{"formula": "Cu4Cd3GeBi4", "sg": "P-43m", "xc": "LDA", "formation energy [eV/atom]": 0.19}